Calculated properties

At the PBE+D3(BJ) level, a neutral Si monovacancy (site 3 of 8) in GeSi8C3 (space group P3m1, trigonal) (36-site supercell) shows a density of states within about 0.4 eV of the Fermi level of 0.178 states/eV per atom. According to r²SCAN, Ba2MnCoO6 (space group P-3m1) has a density of states within about 0.4 eV of the Fermi level of 0.422 states/eV per atom, a spin polarisation near the Fermi level of -62.04 % and a largest spin moment on one atom of 2.734 μB. At the DFT-LDA level, a Sb dopant on a Se site (site 3 of 4) in TiSn3Se8 (space group C2/m, monoclinic) (12.5% Sb doping) shows a density of states within about 0.4 eV of the Fermi level of 0.326 states/eV per atom. According to r²SCAN, Y3ScB8 (space group P6/mmm, hexagonal) has a density of states within about 0.4 eV of the Fermi level of 0.296 states/eV per atom and an energy of mixing from ScB2 and YB2 in the P6/mmm structure of 20.08 meV/atom. According to GGA-PBEsol, Mg2Ag (space group I4/mmm, tetragonal) (remark: doubtful) has a density of states within about 0.4 eV of the Fermi level of 0.220 states/eV per atom. According to RPBE, Si substituting for Al (site 2 of 4) in Al4HfZrC5 (space group Cm) (1 in 12) has a density of states within about 0.4 eV of the Fermi level of 0.091 states/eV per atom. According to PBE+D3, a neutral S monovacancy (site 1 of 3) in ordered SnS1.5Te0.5 (space group P3m1, trigonal) (24-site supercell) has a density of states within about 0.4 eV of the Fermi level of 0.282 states/eV per atom. At the GGA-PBE level, Re substituting for Os in LiOsO3 (space group R-3c) (1 in 8) shows a density of states within about 0.4 eV of the Fermi level of 0.560 states/eV per atom. According to GGA-PBEsol, a Mo dopant on a Ti site (next to 6 N) in Ti3CN2 (space group P-3m1, trigonal) (16.7% Mo doping) has a density of states within about 0.4 eV of the Fermi level of 0.364 states/eV per atom. At the r²SCAN level, Si6CGe5 (space group P3m1) shows a density of states within about 0.4 eV of the Fermi level of 0.053 states/eV per atom. At the GGA-PBE level, Cu4Al3 (space group R-3m, rhombohedral) shows a density of states within about 0.4 eV of the Fermi level of 0.313 states/eV per atom. At the r²SCAN level, Pt3Zn3Al2 (space group Pm, monoclinic) shows a density of states within about 0.4 eV of the Fermi level of 0.275 states/eV per atom. At the GGA-PBE level, a Cr dopant on a Ni site in Ni2AlO4 (space group I41/amd, tetragonal) (1/8 substitution) (remark: not the ground state; doubtful) shows a density of states within about 0.4 eV of the Fermi level of 0.440 states/eV per atom, a spin polarisation near the Fermi level of 8.98 % and a largest spin moment on one atom of 2.167 μB. At the GGA-PBE level, WC-type hafnium nitride shows a density of states within about 0.4 eV of the Fermi level of 0.630 states/eV per atom. At the r²SCAN level, a Ti dopant on a Mn site in Heusler Co2MnGa (1/8 substitution) shows a density of states within about 0.4 eV of the Fermi level of 0.606 states/eV per atom, a spin polarisation near the Fermi level of 17.93 %, a net spin moment of the cell of 31.82 μB and a largest spin moment on one atom of 3.020 μB. According to GGA-PBEsol, an As dopant on a C site in Si7C (space group P-43m, cubic) (1/4 substitution) (remark: doubtful) has a density of states within about 0.4 eV of the Fermi level of 0.115 states/eV per atom. According to r²SCAN, Si3CGe2 (space group Cm, monoclinic) has a density of states within about 0.4 eV of the Fermi level of 0.068 states/eV per atom. At the GGA-PBEsol level, CoNi2Al3 (space group P21/m, monoclinic) shows a density of states within about 0.4 eV of the Fermi level of 0.537 states/eV per atom. According to vdW-DF-cx, Cl substituting for Se (next to 3 Nb) in MoNbSe4 (space group P-6m2) (6.25% Cl) has a density of states within about 0.4 eV of the Fermi level of 0.300 states/eV per atom. At the GGA-PBEsol level, a Cu dopant on an Ir site in Ir2AlSi2 (space group P-3m1, trigonal) (8.33% Cu doping) shows a density of states within about 0.4 eV of the Fermi level of 0.178 states/eV per atom. According to AM05, a Cd dopant on an Au site in LiAuSn (space group P63/mmc, hexagonal) (25% Cd doping) has a density of states within about 0.4 eV of the Fermi level of 0.293 states/eV per atom. According to r2SCAN+rVV10, MoPI (space group P63mc, hexagonal) has a density of states within about 0.4 eV of the Fermi level of 0.377 states/eV per atom. At the vdW-DF level, a Bi dopant on a Nb site in BaNbS3 (space group P63/mmc, hexagonal) (1/6 substitution) (remark: doubtful: the average over energy may be far from the value at the Fermi level itself, and can even change the other way) shows a density of states within about 0.4 eV of the Fermi level of 0.139 states/eV per atom. According to r²SCAN, HfTaNb2C4 (space group Cmmm, orthorhombic) has a density of states within about 0.4 eV of the Fermi level of 0.306 states/eV per atom.